Relaxed structures from a DFT study of an As vacancy near the interface of Al2O3 on In-terminated InAs(001)

They can include metastable forms and reference structures, such as a clean host or a free molecule. Learned potentials proposed many of the starting structures, and made any amorphous part.

A periodic cell (Al62As39H2In48O104, charge -3), relaxed in r2SCAN:
255
Lattice="12.2171 0 0 0 12.2171 0 -0.1269 -0.2775 28.9809" pbc="T T T"
In 3.283 5.463 0.024
In 2.675 0.186 0.334
In 6.304 8.786 0.543
In 8.944 6.139 0.595
In 11.959 9.019 0.561
In 6.152 3.043 0.678
In 9.3 11.801 0.684
As 1.378 4.218 1.45
As 4.435 7.34 1.644
As 1.46 10.59 1.806
As 10.751 1.355 1.919
As 4.392 1.5 1.866
As 7.414 10.629 2.005
As 10.624 7.419 2.113
As 7.557 4.608 2.175
In 0.046 5.795 3.32
In 2.992 8.968 3.261
In 9.166 2.939 3.433
In 2.853 3.026 3.358
In 5.882 6.074 3.53
In 9.048 9.059 3.472
In 0.021 12.068 3.495
In 5.894 12.18 3.475
As 1.48 7.452 4.831
As 7.553 1.43 4.907
As 4.445 10.506 4.89
As 10.619 10.573 4.947
As 1.497 1.427 4.958
As 10.695 4.423 4.961
As 4.388 4.468 4.954
As 7.496 7.567 4.971
In 9.06 6.001 6.448
In 12.12 8.948 6.429
In 12.171 2.88 6.541
In 6.025 2.972 6.455
In 2.911 5.995 6.532
In 6.012 9.085 6.52
In 2.986 12.066 6.479
In 9.091 12.131 6.486
As 1.436 10.514 7.937
As 4.538 1.386 7.97
As 10.556 1.446 8.036
As 7.607 4.414 7.983
As 1.377 4.495 8.046
As 10.645 7.421 8.003
As 4.504 7.514 8.001
As 7.544 10.619 8.018
In 9.107 9.013 9.45
In 12.152 12.107 9.446
In 2.916 2.887 9.454
In 6.017 5.894 9.476
In 2.98 9.045 9.533
In 6.1 -0.02 9.612
In 9.483 3.349 9.726
In 11.71 5.547 9.778
As 1.383 7.342 10.755
As 1.253 1.558 11.02
As 7.702 1.607 10.983
As 4.471 4.383 11.026
As 7.513 7.493 10.987
As 10.599 10.571 10.984
As 4.458 10.669 11.037
In 11.511 3.342 12.202
In 0.048 8.966 12.276
In 2.836 5.941 12.445
In 2.845 0.046 12.456
In 9.135 -0.003 12.513
In 5.963 9.041 12.511
In 5.989 2.843 12.578
In 8.549 6.414 13.17
As 1.389 4.244 13.897
As 10.947 7.324 13.854
As 1.315 10.658 13.9
As 4.314 7.508 13.972
As 7.533 10.648 13.954
As 4.43 1.318 14.175
As 10.771 1.338 14.156
As 7.322 4.39 14.309
H 7.845 7.614 14.366
In 9.451 9.177 14.923
In 8.808 2.491 15.346
In 2.897 9.304 15.388
In 3.173 3.22 15.483
In 0.136 5.779 15.537
In 5.677 6.003 15.693
In 11.943 11.751 15.729
In 5.88 11.875 15.669
O 7.215 1.285 16.031
O 11.099 9.858 16.21
O 4.688 10.077 16.187
O 4.03 4.863 16.541
O 6.652 7.754 16.621
O 11.038 5.1 16.889
O 1.541 6.685 16.942
O 1.219 0.024 17.243
Al 5.252 8.711 17.158
O 9.654 7.643 17.335
O 2.413 2.57 17.365
O 8.976 2.625 17.423
O 4.164 7.398 17.429
O 8.578 9.788 17.356
O 1.833 9.546 17.466
Al 3.119 5.997 17.587
Al 9.798 5.915 17.696
Al 7.971 8.139 17.673
Al 10.587 9.207 17.742
Al 7.271 1.323 17.784
O 8.165 5.284 17.802
O 11.517 1.766 17.857
O 6.033 0.046 17.952
Al 0.983 1.628 17.959
Al 1.275 8.017 18.072
Al 1.891 11.076 18.366
O 8.669 0.478 18.526
Al 8.238 3.739 18.547
O 5.832 9.585 18.561
Al 8.744 10.987 18.605
Al 10.02 1.755 18.723
O 6.754 2.761 18.748
O 11.879 8.375 18.772
O 10.5 10.683 18.802
O 3.457 11.39 18.932
Al 2.965 3.126 18.958
O 2.629 4.865 18.991
Al 5.134 11.17 18.953
O 7.554 7.675 19.327
O 2.301 7.393 19.361
O 5.527 5.109 19.45
O 10.014 5.964 19.46
O 1.643 2.113 19.642
O 9.258 3.079 19.867
Al 6.344 6.501 19.931
O 0.826 11.518 19.881
Al 5.824 3.523 20.046
O 8.068 10.202 19.979
O 4.266 2.621 20.072
Al 6.579 9.161 20.218
Al 11.24 11.516 20.156
O 10.639 0.936 20.336
O 0.202 6.142 20.319
Al 1.929 5.728 20.423
O 5.268 7.843 20.383
O 11.582 3.384 20.529
Al 11.092 5.012 20.476
Al 11.612 7.793 20.467
Al 3.541 7.922 20.482
O 5.564 10.753 20.748
Al 9.059 6.609 20.851
O 9.883 8.157 20.96
Al 0.89 2.824 21.068
O 2.994 9.43 21.203
O 7.455 6.074 21.259
Al 1.557 -0.03 21.405
Al 10.124 2.394 21.383
O 3.126 6.523 21.478
Al 8.956 9.726 21.453
O 10.616 10.55 21.52
O 3.316 0.086 21.601
O 5.954 1.07 21.649
Al 4.255 1.631 21.616
O 6.717 3.569 21.576
O 1.745 4.267 21.607
O 10.101 5.484 21.849
O 0.288 8.316 21.838
O 7.369 8.8 21.946
Al 4.095 10.648 21.911
O 0.847 1.42 22.13
Al 6.62 11.729 22.246
O 8.787 1.666 22.347
Al 1.633 9.338 22.408
O 0.855 10.958 22.448
O 8.295 11.152 22.369
Al 7.093 2.166 22.611
Al 7.085 5.122 22.714
O 3.841 2.684 22.902
Al 4.047 6.412 22.949
O 10.978 2.993 22.974
O 5.282 5.15 22.991
Al 11.434 10.783 23.084
O 4.838 7.916 23.201
O 5.376 10.929 23.16
Al 1.541 4.637 23.389
O 0.144 5.645 23.412
Al 6.549 8.145 23.385
Al 8.995 0.196 23.468
O 10.863 0.225 23.511
O 8.458 4.316 23.522
Al 10.457 4.95 23.572
O 3.027 10.412 23.567
Al 12.086 1.722 23.669
O 7.172 0.571 23.79
Al 0.01 7.458 23.791
O 1.76 8.256 23.75
Al 4.785 3.707 23.909
O 7.237 6.6 23.945
O 2.893 5.622 24.072
O 11.481 9.373 24.134
O 6.34 2.831 24.171
O 1.11 3.177 24.28
O 10.455 6.735 24.263
Al 4.268 11.321 24.429
O 4.479 0.696 25.032
O 6.583 9.06 24.968
Al 2.607 9.207 25.003
O 8.941 11.332 24.971
Al 8.348 3.631 25.139
O 0.612 0.943 25.243
Al 6.499 1.273 25.332
O 10.066 4.183 25.351
O 4.485 4.423 25.542
Al 7.49 10.458 25.536
O 0.415 7.583 25.646
Al 7.229 6.365 25.726
Al 3.594 6.019 25.765
O 3.472 7.839 25.765
O 4.222 10.178 25.761
O 8.191 2.009 25.895
Al 1.33 2.496 25.889
Al 11.956 9.281 25.876
O 1.409 10.2 25.941
Al 10.359 6.872 25.993
Al 5.129 8.47 26.1
O 7.223 4.608 26.158
O 6.445 11.726 26.207
O 5.6 6.767 26.296
O 11.369 10.928 26.413
Al 0.66 11.805 26.408
O 8.648 7.078 26.461
Al 4.103 1.351 26.633
Al 9.687 11.163 26.593
O 5.65 2.191 26.707
O 2.769 2.342 26.764
Al 5.647 3.966 26.772
O 10.65 8.432 26.823
Al 10.922 4.066 26.876
O 8.393 9.962 26.948
O 0.213 3.188 27.023
O 2.371 5.71 27.045
O 11.425 5.757 27.003
Al 0.803 6.64 27.103
Al 5.124 10.951 27.118
Al 8.733 1.807 27.623
O 4.053 -0.063 27.746
O 9.466 0.209 27.734
O 5.521 9.342 27.677
Al 9.082 8.564 27.755
O 10.09 2.898 27.914
O 0.95 0.364 27.986
H 9.198 5.093 28.094
O 5.024 4.264 28.388
O 0.936 7.656 28.465
O 7.528 1.706 28.829
In 11.991 2.095 28.844
O 7.987 7.722 28.905
O 10.041 9.725 28.923

A periodic cell (Al62As39H2In48O104, charge -2, net moment 1 μB), relaxed in r2SCAN:
255
Lattice="12.2171 0 0 0 12.2171 0 -0.1269 -0.2775 28.9809" pbc="T T T"
In 3.295 5.454 0.025
In 2.689 0.186 0.332
In 6.31 8.787 0.542
In 11.956 9.014 0.548
In 8.952 6.151 0.604
In 6.168 3.033 0.668
In 9.293 11.806 0.665
As 1.39 4.217 1.462
As 4.436 7.344 1.638
As 1.456 10.594 1.795
As 10.744 1.361 1.909
As 4.402 1.506 1.867
As 7.413 10.638 2.003
As 10.617 7.444 2.132
As 7.556 4.614 2.168
In 2.996 8.981 3.24
In 0.05 5.807 3.303
In 2.871 3.033 3.365
In 9.17 2.953 3.42
In 5.897 -0.029 3.475
In 5.884 6.084 3.515
In 9.04 9.085 3.486
In 0.024 12.087 3.474
As 1.485 7.468 4.81
As 7.555 1.451 4.901
As 4.438 10.519 4.885
As 10.607 10.628 4.948
As 1.498 1.435 4.955
As 10.696 4.44 4.95
As 4.415 4.477 4.964
As 7.473 7.588 4.972
In 9.04 6.01 6.415
In 12.132 8.993 6.374
In 9.078 -0.039 6.505
In 12.172 2.897 6.518
In 6.055 2.987 6.475
In 2.923 6.021 6.503
In 5.989 9.106 6.526
In 2.988 12.079 6.474
As 10.601 7.508 7.914
As 1.426 10.528 7.926
As 4.527 1.414 7.964
As 7.646 4.431 8.015
As 1.394 4.509 8.01
As 4.482 7.526 8.011
As 7.521 10.657 8.013
As 10.575 1.489 8.059
In 9.076 9.045 9.431
In 12.14 12.1 9.443
In 2.921 2.919 9.452
In 6.01 5.907 9.465
In 2.919 9.031 9.535
In 6.085 0.02 9.61
In 11.682 5.639 9.566
In 9.587 3.415 9.761
As 1.271 7.351 10.791
As 7.519 7.494 10.948
As 1.292 1.523 10.997
As 7.698 1.683 10.974
As 4.456 4.41 11.029
As 10.566 10.591 10.975
As 4.451 10.655 11.016
In 11.543 3.077 12.251
In 12.149 8.969 12.339
In 2.78 5.94 12.422
In 2.869 0.025 12.452
In 9.073 0.005 12.473
In 5.949 9 12.484
In 5.978 2.888 12.602
In 8.479 6.488 13.204
As 1.285 4.281 13.88
As 4.266 7.503 13.939
As 1.29 10.675 13.883
As 7.438 10.7 13.897
As 10.796 7.46 14.013
As 10.68 1.277 14.198
As 4.396 1.35 14.171
H 7.6 7.683 14.224
As 7.284 4.44 14.343
In 9.331 9.379 15.08
In 8.758 2.534 15.358
In 2.888 9.319 15.352
In 3.086 3.223 15.463
In 0.086 5.845 15.543
In 5.6 6.04 15.727
In 11.975 11.777 15.741
In 5.847 11.904 15.68
O 7.189 1.305 16.046
O 4.676 10.076 16.165
O 11.101 9.916 16.263
O 3.966 4.828 16.523
O 6.686 7.787 16.582
O 11.002 5.176 16.907
O 1.548 6.674 16.941
Al 5.261 8.711 17.125
O 1.233 0.007 17.242
O 8.423 9.885 17.232
O 4.238 7.32 17.331
O 2.389 2.549 17.355
O 8.987 2.647 17.424
O 9.659 7.744 17.456
O 1.859 9.533 17.462
Al 3.117 5.977 17.613
Al 7.949 8.222 17.686
Al 7.259 1.321 17.798
O 11.51 1.719 17.83
Al 9.783 5.981 17.754
Al 10.731 9.188 17.796
O 8.17 5.316 17.879
O 6.028 0.037 17.96
Al 0.977 1.605 17.97
Al 1.342 7.998 18.084
Al 1.899 11.062 18.371
O 8.674 0.477 18.509
Al 8.249 3.745 18.564
O 5.781 9.562 18.562
Al 8.725 10.982 18.555
Al 10.021 1.753 18.717
O 6.763 2.763 18.756
O 11.972 8.37 18.822
O 10.473 10.643 18.808
Al 2.97 3.085 18.947
O 3.453 11.403 18.941
O 2.633 4.818 18.997
Al 5.127 11.162 18.962
O 2.42 7.336 19.304
O 7.526 7.697 19.309
O 5.517 5.104 19.457
O 10.068 5.996 19.501
O 1.648 2.077 19.643
O 9.275 3.077 19.871
Al 6.372 6.485 19.917
O 8.07 10.174 19.933
O 0.816 11.497 19.869
Al 5.82 3.518 20.05
O 4.271 2.598 20.066
Al 6.572 9.143 20.214
Al 11.229 11.502 20.154
O 10.642 0.926 20.324
O 0.255 6.129 20.325
Al 1.967 5.673 20.441
O 5.284 7.813 20.404
O 11.606 3.367 20.511
Al 11.138 5.002 20.485
Al 11.63 7.761 20.499
Al 3.567 7.896 20.509
O 5.567 10.738 20.747
Al 9.102 6.588 20.907
O 9.898 8.15 20.98
Al 0.902 2.797 21.075
O 7.485 6.058 21.247
O 2.995 9.407 21.203
Al 1.56 -0.054 21.397
Al 10.137 2.384 21.382
Al 8.954 9.721 21.43
O 3.121 6.508 21.499
O 10.619 10.537 21.517
O 3.319 0.068 21.601
O 5.96 1.062 21.644
Al 4.259 1.615 21.616
O 6.721 3.563 21.575
O 1.763 4.232 21.621
O 10.149 5.463 21.866
O 0.3 8.285 21.869
O 7.375 8.799 21.939
Al 4.097 10.631 21.914
O 0.857 1.393 22.131
Al 6.62 11.722 22.243
O 8.798 1.663 22.345
O 8.297 11.157 22.332
Al 1.646 9.321 22.428
O 0.859 10.935 22.44
Al 7.101 2.157 22.607
Al 7.095 5.113 22.709
O 3.853 2.673 22.901
O 11.003 2.976 22.965
O 5.293 5.142 22.994
Al 4.056 6.402 22.965
Al 11.44 10.765 23.084
O 4.843 7.91 23.202
O 5.379 10.919 23.16
Al 1.56 4.612 23.404
O 0.166 5.622 23.432
Al 6.556 8.14 23.379
Al 9.002 0.184 23.45
O 10.871 0.21 23.506
O 8.468 4.309 23.518
Al 10.491 4.931 23.589
O 3.03 10.398 23.567
Al 12.099 1.699 23.671
O 7.18 0.558 23.783
Al 0.03 7.44 23.803
O 1.778 8.239 23.768
Al 4.797 3.695 23.91
O 7.251 6.596 23.935
O 2.907 5.605 24.085
O 11.495 9.363 24.142
O 6.352 2.819 24.171
O 1.124 3.152 24.289
O 10.475 6.72 24.27
Al 4.269 11.314 24.428
O 8.948 11.315 24.95
O 4.487 0.687 25.035
O 6.59 9.049 24.965
Al 2.62 9.194 25.019
Al 8.359 3.619 25.131
O 0.62 0.924 25.25
Al 6.509 1.262 25.329
O 10.084 4.158 25.343
O 4.497 4.406 25.546
Al 7.497 10.448 25.528
Al 7.245 6.357 25.718
O 0.426 7.572 25.66
Al 3.611 6.005 25.775
O 3.484 7.826 25.779
O 4.229 10.168 25.759
O 8.2 1.997 25.891
Al 1.342 2.474 25.899
Al 11.966 9.271 25.882
Al 10.375 6.866 26
O 1.421 10.187 25.956
Al 5.142 8.457 26.099
O 7.24 4.598 26.155
O 6.456 11.716 26.203
O 5.613 6.752 26.288
O 11.377 10.916 26.417
Al 0.668 11.791 26.417
O 8.66 7.073 26.458
Al 4.117 1.343 26.638
Al 9.695 11.162 26.573
O 5.666 2.18 26.712
O 2.777 2.325 26.78
Al 5.665 3.957 26.772
O 10.667 8.42 26.843
Al 10.934 4.052 26.871
O 8.408 9.959 26.939
O 0.225 3.171 27.031
O 11.437 5.74 27.002
O 2.385 5.696 27.053
Al 0.813 6.624 27.113
Al 5.135 10.941 27.114
Al 8.741 1.801 27.617
O 9.479 0.205 27.72
O 5.534 9.333 27.674
O 4.068 -0.073 27.752
Al 9.087 8.561 27.752
O 10.093 2.896 27.913
O 0.954 0.356 27.995
H 9.229 5.097 28.116
O 5.037 4.256 28.388
O 0.94 7.617 28.494
O 7.547 1.686 28.838
In 11.99 2.084 28.842
O 7.987 7.722 28.901
O 10.035 9.72 28.933

A periodic cell (Al62As39H2In48O104, charge -1), relaxed in r2SCAN:
255
Lattice="12.2171 0 0 0 12.2171 0 -0.1269 -0.2775 28.9809" pbc="T T T"
In 3.293 5.47 0.034
In 2.694 0.195 0.339
In 6.32 8.768 0.524
In 11.955 9.038 0.523
In 6.165 3.034 0.643
In 8.942 6.154 0.596
In 9.268 11.825 0.658
As 1.419 4.198 1.481
As 4.456 7.337 1.665
As 1.459 10.603 1.807
As 10.743 1.37 1.904
As 4.415 1.51 1.883
As 7.427 10.613 2.022
As 10.643 7.43 2.109
As 7.536 4.613 2.174
In 3.014 8.984 3.232
In 0.082 5.806 3.277
In 2.911 3.039 3.4
In 9.172 2.964 3.401
In 9.066 9.051 3.469
In 0.032 12.116 3.472
In 5.92 12.182 3.467
In 5.878 6.062 3.558
As 1.525 7.442 4.816
As 7.571 1.459 4.903
As 10.721 4.437 4.931
As 4.458 10.517 4.882
As 10.629 10.617 4.933
As 1.487 1.473 4.987
As 7.529 7.536 4.992
As 4.432 4.465 5.074
In 12.184 8.995 6.332
In 9.108 5.955 6.443
In 3.009 12.101 6.437
In 6.024 9.077 6.479
In 9.078 12.15 6.466
In 12.158 2.945 6.556
In 6.138 2.976 6.552
In 2.891 6.009 6.592
As 10.612 7.564 7.884
As 1.493 10.511 7.888
As 4.506 1.434 7.972
As 10.614 1.418 8.043
As 4.578 7.482 8.003
As 7.513 10.655 7.98
As 7.796 4.376 8.14
As 1.282 4.551 8.165
In 9.05 9.062 9.413
In 12.164 12.006 9.414
In 2.935 2.955 9.49
In 6.12 5.91 9.509
In 3.073 9.081 9.456
In 6.019 -0.05 9.56
In 11.817 6.06 9.727
In 9.41 2.902 9.942
As 1.516 7.518 10.842
As 1.373 1.394 10.958
As 4.538 4.385 11.018
As 7.644 7.462 11
As 10.619 10.535 10.965
As 7.541 1.446 11.108
As 4.501 10.616 11.061
In 9.762 6.057 11.929
In 11.67 2.75 12.271
In 2.877 5.903 12.402
In 0.09 9.052 12.384
In 6.014 8.94 12.525
In 9.078 12.05 12.513
In 2.955 0.016 12.557
In 6.068 2.982 12.707
As 1.259 4.289 13.802
As 4.346 7.443 13.923
As 10.884 7.478 13.864
As 7.659 4.648 14.029
As 1.437 10.626 13.99
As 7.466 10.597 13.955
As 10.595 1.201 14.219
As 4.466 1.409 14.203
In 9.201 9.079 15.125
In 8.687 2.619 15.326
In 3.083 3.274 15.433
In 0.024 5.869 15.474
In 2.924 9.126 15.506
In 5.815 5.928 15.557
H 8.26 7.641 15.653
In 11.969 11.655 15.72
In 5.856 11.86 15.707
O 7.152 1.318 15.991
O 4.724 10.055 16.13
O 10.988 9.844 16.23
O 3.985 4.972 16.401
O 10.944 5.098 16.777
O 6.374 7.5 16.899
O 1.396 6.677 16.952
O 1.169 0.057 17.218
O 3.754 7.673 17.191
Al 5.156 8.716 17.211
O 2.352 2.625 17.303
O 8.298 9.759 17.259
O 8.9 2.631 17.393
Al 3.039 6.045 17.487
O 1.731 9.606 17.455
O 9.74 7.688 17.593
Al 7.947 8.013 17.562
Al 9.809 5.917 17.726
Al 7.247 1.337 17.755
O 11.444 1.77 17.786
O 8.156 5.31 17.767
Al 10.724 9.161 17.828
O 5.997 0.053 17.935
Al 0.913 1.674 17.905
Al 1.333 8.041 18.101
O 8.644 0.429 18.425
Al 1.84 11.121 18.367
Al 8.2 3.76 18.54
Al 8.656 10.92 18.507
O 5.697 9.596 18.601
Al 9.959 1.73 18.683
O 6.71 2.768 18.726
O 10.424 10.641 18.775
Al 2.929 3.139 18.924
O 2.626 4.887 18.917
O 11.991 8.433 18.885
O 3.409 11.446 18.918
Al 5.087 11.209 18.98
O 7.555 7.681 19.304
O 5.522 5.111 19.417
O 2.352 7.379 19.364
O 9.99 5.85 19.476
O 1.59 2.13 19.568
O 9.193 3.025 19.836
Al 6.359 6.496 19.902
O 8.03 10.207 19.948
O 0.77 11.515 19.866
Al 5.79 3.527 20.04
O 4.214 2.638 20.069
Al 11.177 11.499 20.128
Al 6.564 9.146 20.186
O 10.594 0.921 20.29
O 0.21 6.165 20.332
Al 1.939 5.722 20.388
O 5.256 7.815 20.359
O 11.534 3.38 20.481
Al 11.114 5.027 20.53
Al 11.643 7.818 20.546
Al 3.544 7.915 20.54
Al 9.055 6.609 20.823
O 5.54 10.781 20.758
O 9.894 8.152 20.94
Al 0.837 2.8 21.014
O 2.979 9.424 21.241
Al 10.085 2.384 21.344
O 7.452 6.074 21.25
Al 1.526 -0.06 21.393
Al 8.924 9.727 21.422
O 1.716 4.236 21.545
O 3.104 6.499 21.495
O 10.602 10.53 21.509
O 3.283 0.09 21.608
Al 4.214 1.65 21.628
O 6.686 3.58 21.571
O 5.913 1.085 21.654
O 10.102 5.52 21.871
O 7.352 8.801 21.931
Al 4.082 10.661 21.922
O 0.298 8.281 21.952
O 0.823 1.405 22.084
Al 6.594 11.735 22.231
O 8.759 1.671 22.332
O 8.273 11.161 22.345
Al 1.656 9.339 22.501
O 0.844 10.939 22.455
Al 7.066 2.174 22.601
Al 7.083 5.145 22.718
O 3.821 2.708 22.924
O 10.968 2.974 22.926
O 5.28 5.167 22.999
Al 4.036 6.411 22.959
Al 11.418 10.769 23.082
O 4.827 7.921 23.173
O 5.359 10.937 23.168
Al 1.508 4.586 23.33
Al 8.976 0.202 23.441
O 0.132 5.618 23.4
Al 6.54 8.157 23.387
O 10.849 0.219 23.489
O 8.457 4.334 23.517
Al 12.067 1.705 23.633
Al 10.442 4.962 23.578
O 3.013 10.404 23.602
O 7.154 0.581 23.785
Al 0.019 7.435 23.787
O 1.791 8.232 23.832
Al 4.783 3.732 23.916
O 2.844 5.576 24.038
O 7.236 6.621 23.973
O 6.334 2.85 24.177
O 11.494 9.382 24.165
O 1.078 3.145 24.252
O 10.473 6.737 24.285
Al 4.265 11.315 24.449
O 6.58 9.089 24.967
O 8.94 11.353 24.954
O 4.486 0.691 25.055
Al 8.347 3.631 25.125
Al 2.672 9.18 25.06
O 0.629 0.91 25.227
Al 6.492 1.29 25.33
O 10.079 4.154 25.332
O 4.503 4.519 25.55
Al 7.496 10.477 25.535
Al 3.412 5.955 25.724
O 0.378 7.532 25.68
Al 7.324 6.403 25.765
O 3.567 7.759 25.777
O 4.221 10.159 25.786
O 8.183 2.013 25.896
Al 1.319 2.472 25.859
Al 11.988 9.284 25.891
Al 10.453 6.907 26.016
O 1.44 10.159 25.998
O 7.262 4.626 26.16
Al 5.207 8.443 26.174
O 6.454 11.742 26.223
O 11.391 10.935 26.416
Al 0.689 11.792 26.409
O 5.838 6.865 26.531
O 8.751 7.104 26.494
Al 4.106 1.394 26.633
Al 9.708 11.188 26.558
O 5.647 2.249 26.705
O 2.769 2.386 26.727
Al 5.67 4.043 26.774
Al 10.916 4.044 26.859
O 10.731 8.449 26.916
O 8.434 9.97 26.93
O 0.2 3.148 27.012
O 2.3 5.661 27.065
O 11.408 5.728 27.061
Al 5.12 10.983 27.122
Al 0.764 6.614 27.164
Al 8.728 1.806 27.612
O 9.492 0.221 27.721
O 5.52 9.4 27.729
O 4.054 -0.022 27.754
Al 9.111 8.574 27.757
O 10.077 2.905 27.923
O 0.971 0.366 27.992
H 9.129 5.045 28.125
O 5.025 4.276 28.402
O 0.964 7.605 28.537
O 7.543 1.658 28.846
In 11.971 2.07 28.814
O 8.026 7.751 28.936
O 10.033 9.746 28.967
